At the optB88-vdW//rev-vdW-DF2 level, the reaction Al(C2H5)2* → Al(C2H5)* + C2H5* on Al/Ni-terminated NiAl(110) (remark: the same calculation in rev-vdW-DF2 missed its lab check; the saddle has no imaginary mode on a rigid slab) shows an activation barrier relative to the adsorbed reactant of 0.47 eV.
According to PBEsol ΔSCF on r2SCAN+rVV10 geometries, a surface O atom (bonded to Si, and to Mo of the adsorbate; accepting 2 H bonds from O; 0.4 Å below the adsorbate-free surface's top heavy atom) beside reacted Mo(NMe2)4 (turned into C8H25MoN4 (with H from the slab, on O)) on amorphous SiO$_{2}$ surface with OH at an areal density of 4.1 nm⁻² (adsorbate coverage of 0.69 per nm²) (remark: its lab check passed, but had no case like this; one small patch, and a learned potential made the glass; the surface is metastable, as it has a lower form; other products may be lower) has an E$_{B}$(O 1s) (adsorbate-free surface E$_{vac}$ = 0, calibrated to one experimental line) of 536.09 eV and an E$_{B}$(O 1s) − E$_{B}$(substrate O 1s) of -2.07 eV.